DFT results

| Formula | Case | Method | Remark | ⁶⁹Ga isotropic hyperfine coupling [MHz] | ⁶⁹Ga anisotropic hyperfine parameter b (A∥ = a + 2b) [MHz] |
|---|---|---|---|---|---|
| gallium nitride | hydrogen–nitrogen complex (H$_{i}$–N$_{i}$), charge +1, spin 1/2, about C1 symmetry, nucleus: Ga with 4 N at 1.89 to 1.99 Å, 2.73 Å from the atom with the most spin | DD-PBE0 on HSE06 geometries | the isotropic part lacks core polarization | 69.9 | 15.1 |